First-principles data

At the HSE06-D3(BJ)//r2SCAN+rVV10 level, the reaction Al* + CO(g) → Al(CO)* at a top Al atom (originally bonded to 6 F) on alpha-AlF$_{3}$ (01$\bar{1}$2), 6-fold coordinated site (1.92 nm² slab cell) (remark: not checked against measurements; a state may be metastable) shows a reaction energy of the ligand's uptake of -0.28 eV. At the ωB97M-V//r2SCAN+rVV10 level, the reaction Zr(acnac)2* + F* + Hacnac(g) → Zr(acnac)3* + HF(g) (acnac = 4-iminopent-2-en-2-olate) at a top Zr atom (originally bonded to 6 F; already out on the surface, 6.4 Å from its lattice site) on fluorine-terminated m-ZrO$_{2}$($\bar{1}$11) with a F surface density of 18.0 nm⁻² (restructured surface, 1.33 nm² supercell) (remark: not checked against measurements; crowded by its periodic images; includes a rearrangement of the surface; the last uptake includes an O atom's return to its site; the surface has many rebuilt forms, and lower ones may exist; the surface is metastable, as it has a lower form) shows a reaction energy of the ligand's uptake of 0.41 eV. According to ωB97M-V//r2SCAN+rVV10, the reaction HfH2* + F* + H2(g) → HfH3* + HF(g) at the added Hf atom (originally bonded to 6 F) on HfF$_{4}$(100) with one added HfF$_{4}$ unit (1.52 nm² slab cell) (remark: not checked against measurements) has a reaction energy of the ligand's uptake of 1.97 eV. According to ωB97M-V//r2SCAN+rVV10, the reaction Zr(dmae)2* + F* + Hdmae(g) → Zr(dmae)3* + HF(g) (dmae = 2-dimethylaminoethoxide) at the added Zr atom (originally bonded to 6 F) on β-ZrF$_{4}$(100) with one added ZrF$_{4}$ unit (1.54 nm² slab cell) (remark: not checked against measurements) has a reaction energy of the ligand's uptake of -0.29 eV.